Simulation summary

| formula | symmetry | method | remark | formation energy [eV per atom] | measured |
|---|---|---|---|---|---|
| KNa5H4F2 | Cm | hybrid DFT (HSE06) | doubtful: it includes the strain energy of another functional's geometry | -1.06 | - |
| tetragonal LiNaMoO$_{4}$ | I-4 | DFT (PBEsol) | - | -2.08 | - |
| tetragonal Sr$_{2}$IrAgC | P4/mmm | DFT (LDA) | doubtful: it includes the strain energy of another functional's geometry | -0.16 | - |
| MgSnF6 | R-3 | PET-MAD-S 1.6 (machine-learned potential) | - | -2.80 | - |
| rhombohedral Ge$_{3}$Si$_{11}$ | R3m | rev-vdW-DF2 | - | 0.02 | - |
| RbBrF6 | R-3m | DFT (r2SCAN) | - | -1.61 | - |
| BeInAlSe2S2 | C2 | DFT (r2SCAN) | - | -0.98 | - |
| orthorhombic RbTlAu$_{2}$I$_{4}$ | I222 | DFT (PBEsol) | - | -0.67 | - |
| hexagonal CdSc$_{4}$C$_{2}$S | P-6m2 | optPBE-vdW | doubtful: it includes the strain energy of another functional's geometry | -0.99 | - |
| trigonal Ti$_{3}$VC$_{2}$Sn$_{2}$ | P3m1 | DFT (r2SCAN) | - | -0.72 | - |
| tetragonal Ca$_{3}$BN$_{3}$ | P4/mmm | RPA@r2SCAN | - | -1.15 | - |
| rhombohedral CaGa$_{2}$P$_{2}$O$_{7}$ | R32 | hybrid DFT (HSE06) | - | -2.09 | - |
| rhombohedral silicon phosphide | R-3m | r2SCAN+D3(BJ) | - | -0.17 | SiP (Cmc21): formation enthalpy = -61.9 kJ/mol (298 K) |
| Li12Bi3Sb | Pm-3m | MACE-MPA-0 (machine-learned potential) | - | -0.56 | - |
| Cs2OsO2F4 | C2/m | BEEF-vdW | - | -2.15 | - |
| Al2Se2S | Cm | r2SCAN+D4 | doubtful: it includes the strain energy of another functional's geometry | -1.08 | - |